Simulation summary

Task: estimate the optB86b-vdW result for a bilayer of H-WSeTe (Se-W-Te from the bottom) on H-WSeTe (Te-W-Se from the bottom) sliding from AbA BcB to AbA CaC stacking (sites labeled bottom to top, uppercase for anions and lowercase for cations) (remark: not checked against measurements; sensitive to the choice of valence shells).
Answer: interlayer binding energy 25.08 meV/Å², interlayer slip barrier 18.94 meV per unit cell, interlayer sliding barrier per unit area 1.880 meV/Å² and τ_max for interlayer sliding 484 MPa

Task: estimate the rev-vdW-DF2 result for a bilayer of GaSe-type GaInSe2 (Se-Ga-In-Se from the bottom) on ZrSe2 sliding from AbC AccA to AbC BaaB stacking (stacking notation starts at the bottom, capitals mark anions, common in-plane lattice imposed on the layers) (remark: not checked against measurements; sensitive to the choice of valence shells).
Answer: interlayer binding energy (in AbC AccA stacking) 17.58 meV/Å², energy barrier to sliding out of AbC AccA stacking 22.83 meV per unit cell, area-normalized sliding barrier for sliding away from AbC AccA stacking 1.794 meV/Å², ΔE_slide out of AbC BaaB stacking 7.89 meV per unit cell and critical interlayer shear stress to slide out of AbC AccA stacking 350 MPa

Task: estimate the optB86b-vdW result for a bilayer of GaSe-type In2SeTe (Se-In-In-Te from the bottom) sliding from AbbA BaaB to AbbA CbbC stacking (sites lettered from the bottom, anions in capitals) (remark: not checked against measurements; sensitive to the choice of valence shells).
Answer: interlayer binding energy (in AbbA CbbC stacking) 19.10 meV/Å², sliding energy barrier out of the AbbA CbbC stacking 28.32 meV per unit cell, sliding barrier per area (out of AbbA CbbC stacking) 1.881 meV/Å², sliding barrier per unit cell out of AbbA BaaB stacking 17.26 meV per unit cell and peak interlayer shear stress (out of AbbA CbbC stacking) 386 MPa

Task: estimate the rev-vdW-DF2 result for 3-layer InSe in the AbbA-BaaB-AbbA stacking order (sites labeled bottom to top, uppercase for anions and lowercase for cations) (remark: not checked against measurements; sensitive to the choice of valence shells).
Answer: interlayer E_bind (per interface) 15.51 meV/Å²

Task: estimate the optB86b-vdW result for a bilayer of GaSe-type Ga2SSe (S-Ga-Ga-Se from the bottom) on HfS2 sliding from AbC AccA to AbC BaaB stacking (sites lettered from the bottom, anions in capitals, strained to a common lattice) (remark: not checked against measurements; sensitive to the choice of valence shells).
Answer: interlayer binding energy (in AbC AccA stacking) 20.08 meV/Å², energy barrier to sliding out of AbC AccA stacking 18.28 meV per unit cell, area-normalized sliding barrier for sliding away from AbC AccA stacking 1.586 meV/Å², ΔE_slide out of AbC BaaB stacking 8.40 meV per unit cell and critical interlayer shear stress to slide out of AbC AccA stacking 338 MPa

Q: What does optB86b-vdW give for a 5-layer stack of BN in Ab Ca Ab Ca Ab stacking (sites lettered from the bottom, anions in capitals) (remark: not checked against measurements; this method probably binds layers somewhat too strongly)?
A: The interlayer E_bind (per interface) is 25.56 meV/Å².

Q: What does optB86b-vdW give for polar α-In2Se3-type monolayer In2Te3 covered with a monolayer of ZrS2 (2×2 on √3×√3 R30°, polar layer lattice-matched by strain and polarized away from ZrS2, contact on its octahedral side) (remark: not checked against measurements; sensitive to the choice of valence shells)?
A: The interlayer binding energy is 18.28 meV/Å² and the spacing of the atomic planes bounding the van der Waals gap is 3.280 Å.

Task: estimate the DFT (LDA) result for parallel-aligned bilayer H-WTe2 during the sliding transition from AbA-BcB to AbA-CaC (sites labeled bottom to top, uppercase for anions and lowercase for cations) (remark: not checked against measurements; the LDA lacks long-range dispersion).
Answer: interlayer binding energy 13.40 meV/Å²